{"formula": "OI-hafnium(IV) oxide", "case": "ion: O, by: vacancy, directions: 3", "xc": "HSE06 (on a learned potential's structures, which DFT didn't relax again where its forces were small, with any size correction from that potential's own relaxations, and in HSE06's lattice)", "HSE06 migration energy for three-dimensional vacancy-mediated O diffusion [eV]": 0.62}
{"formula": "MgCd₂ZnO₄", "sg": "Imma", "xc": "HSE06 (on a learned potential's structures, which DFT didn't relax again where its forces were small, with any size correction from that potential's own relaxations, and in HSE06's lattice)", "remark": "here with no correction for the supercell's size", "HSE06 migration energy for three-dimensional vacancy-mediated O diffusion [eV]": 1.60}
{"formula": "Sr₄HfTi₃O₁₂", "sg": "P4/mnc", "case": "ion: O, by: vacancy, directions: 3", "xc": "HSE06 (on a learned potential's structures, which DFT didn't relax again where its forces were small, with any size correction from that potential's own relaxations, and in HSE06's lattice)", "HSE06 migration energy for three-dimensional vacancy-mediated O diffusion [eV]": 0.46}
{"formula": "Cu₂Ti₃O₈", "sg": "C2/m", "xc": "a search for hops corrected in HSE06 (with a learned potential, which alone relaxed some or all structures)", "remark": "here with no correction for the supercell's size", "HSE06 migration energy for three-dimensional vacancy-mediated O diffusion [eV]": 1.92}
{"formula": "La₂CoFeO₆", "sg": "R3̄", "case": "ion: O, by: vacancy, directions: 3", "xc": "a search for hops corrected in HSE06 (with a learned potential, which alone relaxed some or all structures)", "remark": "here with no correction for the supercell's size", "HSE06 migration energy for three-dimensional vacancy-mediated O diffusion [eV]": 0.65}
{"formula": "La₇YAl₈O₂₄", "sg": "Pm3̄m", "xc": "HSE06 (on a learned potential's structures, which DFT didn't relax again where its forces were small, with any size correction from that potential's own relaxations, and in HSE06's lattice)", "remark": "here with no correction for the supercell's size", "HSE06 migration energy for three-dimensional vacancy-mediated O diffusion [eV]": 0.64}
{"formula": "rhombohedral lanthanum gallium oxide", "case": "ion: O, by: vacancy, directions: 3", "xc": "HSE06 (on a learned potential's structures, which DFT didn't relax again where its forces were small, with any size correction from that potential's own relaxations, and in HSE06's lattice)", "HSE06 migration energy for three-dimensional vacancy-mediated O diffusion [eV]": 0.36}
{"formula": "CaTiO₃ (calcium titanium trioxide)", "sg": "R3c", "case": "ion: O, by: vacancy, directions: 3", "xc": "HSE06 (on a learned potential's structures, which DFT didn't relax again where its forces were small, with any size correction from that potential's own relaxations, and in HSE06's lattice)", "remark": "here with no correction for the supercell's size", "HSE06 migration energy for three-dimensional vacancy-mediated O diffusion [eV]": 0.38}